CuScS2 (P2/m) / r2SCAN / mean Bader atomic volume of copper 12.9 Å³ / mean Bader atomic volume of scandium 10.0 Å³ / mean Bader atomic volume of sulfur 24.8 Å³
monoclinic Li3Ce2NpS6 (C2/m) / r2SCAN / mean Bader atomic volume of lithium 4.1 Å³ / mean Bader atomic volume of cerium 20.0 Å³ / mean Bader atomic volume of neptunium 20.6 Å³ / mean Bader atomic volume of sulfur 32.4 Å³
orthorhombic RhPd5Al6 (Cmmm) / r2SCAN / mean Bader atomic volume of rhodium 23.2 Å³ / mean Bader atomic volume of palladium 21.5 Å³ / mean Bader atomic volume of aluminum 6.3 Å³
monoclinic K6AuCl5 (C2/m) / r2SCAN+rVV10 / mean Bader atomic volume of potassium 21.3 Å³ / mean Bader atomic volume of gold 48.4 Å³ / mean Bader atomic volume of chlorine 39.4 Å³
K5HF4 (R-3m) / r2SCAN / mean Bader atomic volume of potassium 20.3 Å³ / mean Bader atomic volume of hydrogen 18.9 Å³ / mean Bader atomic volume of fluorine 18.3 Å³
C17H14BrMnN2O4S (P-1) / r2SCAN+rVV10 / mean Bader atomic volume of bromine 37.3 Å³
monoclinic Nb4FeRu5 (C2/m) / r2SCAN / mean Bader atomic volume of niobium 12.9 Å³ / mean Bader atomic volume of iron 13.1 Å³ / mean Bader atomic volume of ruthenium 17.5 Å³
hexagonal La3FeAl3Ge2 (P-62m) / r2SCAN / mean Bader atomic volume of lanthanum 22.7 Å³ / mean Bader atomic volume of iron 21.6 Å³ / mean Bader atomic volume of aluminum 18.2 Å³ / mean Bader atomic volume of germanium 29.2 Å³
triclinic C23H14Br2O (P-1) / r2SCAN+rVV10 / mean Bader atomic volume of carbon 10.5 Å³ / mean Bader atomic volume of hydrogen 6.6 Å³ / mean Bader atomic volume of oxygen 18.8 Å³ / mean Bader atomic volume of bromine 36.0 Å³
monoclinic C8H14N4O4S2Zn (C2/c) / r2SCAN+rVV10 / mean Bader atomic volume of zinc 11.5 Å³ / mean Bader atomic volume of carbon 8.1 Å³ / mean Bader atomic volume of oxygen 15.9 Å³ / mean Bader atomic volume of nitrogen 15.1 Å³ / mean Bader atomic volume of hydrogen 4.8 Å³ / mean Bader atomic volume of sulfur 30.0 Å³
La6Rh2O (P21/c) / r2SCAN / mean Bader atomic volume of lanthanum 28.8 Å³ / mean Bader atomic volume of rhodium 31.8 Å³ / mean Bader atomic volume of oxygen 13.9 Å³
monoclinic MgMo2O4 (Cm) / r2SCAN+U / mean Bader atomic volume of magnesium 5.0 Å³ / mean Bader atomic volume of molybdenum 12.3 Å³ / mean Bader atomic volume of oxygen 13.0 Å³
Ca2Ag3AsO6 (C2/m) / r2SCAN / mean Bader atomic volume of silver 21.7 Å³ / mean Bader atomic volume of calcium 11.7 Å³ / mean Bader atomic volume of arsenic 6.2 Å³ / mean Bader atomic volume of oxygen 13.1 Å³
rhombohedral NaMg2NpO6 (R3) / r2SCAN / mean Bader atomic volume of sodium 7.8 Å³ / mean Bader atomic volume of magnesium 4.8 Å³ / mean Bader atomic volume of neptunium 13.4 Å³ / mean Bader atomic volume of oxygen 15.1 Å³
hexagonal SnP3O9 (P-6c2) / r2SCAN / mean Bader atomic volume of tin 13.5 Å³ / mean Bader atomic volume of phosphorus 2.9 Å³ / mean Bader atomic volume of oxygen 17.2 Å³
monoclinic TlBiSiS4 (P21/c) / r2SCAN+rVV10 / mean Bader atomic volume of thallium 30.3 Å³ / mean Bader atomic volume of bismuth 21.7 Å³ / mean Bader atomic volume of silicon 5.5 Å³ / mean Bader atomic volume of sulfur 29.6 Å³
monoclinic Fr2PbPoSe (P21/m) / r2SCAN+rVV10 / mean Bader atomic volume of francium 46.7 Å³ / mean Bader atomic volume of lead 32.7 Å³ / mean Bader atomic volume of polonium 59.0 Å³ / mean Bader atomic volume of selenium 44.7 Å³
La2Ni3RuGe4 (P-4m2) / r2SCAN / mean Bader atomic volume of lanthanum 20.4 Å³ / mean Bader atomic volume of nickel 14.6 Å³ / mean Bader atomic volume of ruthenium 19.2 Å³ / mean Bader atomic volume of germanium 17.4 Å³
tetragonal Ba2Pd4AuGa3 (P-4m2) / r2SCAN / mean Bader atomic volume of barium 24.8 Å³ / mean Bader atomic volume of palladium 22.5 Å³ / mean Bader atomic volume of gold 23.9 Å³ / mean Bader atomic volume of gallium 17.3 Å³
hexagonal LiTlIBr (P63mc) / r2SCAN+rVV10 / mean Bader atomic volume of lithium 4.1 Å³ / mean Bader atomic volume of thallium 33.4 Å³ / mean Bader atomic volume of iodine 55.7 Å³ / mean Bader atomic volume of bromine 43.8 Å³
orthorhombic PdPt4Au2 (Cmmm) / r2SCAN / mean Bader atomic volume of palladium 13.8 Å³ / mean Bader atomic volume of platinum 15.8 Å³ / mean Bader atomic volume of gold 17.6 Å³
monoclinic C12H12Cu2O4S4 (P21/c) / r2SCAN+rVV10 / mean Bader atomic volume of copper 14.2 Å³ / mean Bader atomic volume of hydrogen 6.1 Å³ / mean Bader atomic volume of carbon 9.3 Å³ / mean Bader atomic volume of oxygen 15.2 Å³ / mean Bader atomic volume of sulfur 21.5 Å³
rhombohedral Sc2MgHf (R-3m) / r2SCAN / mean Bader atomic volume of scandium 17.5 Å³ / mean Bader atomic volume of magnesium 28.0 Å³ / mean Bader atomic volume of hafnium 31.8 Å³
orthorhombic Ca3AuSb2 (Pnma) / r2SCAN+rVV10 / mean Bader atomic volume of calcium 15.7 Å³ / mean Bader atomic volume of gold 32.6 Å³ / mean Bader atomic volume of antimony 45.0 Å³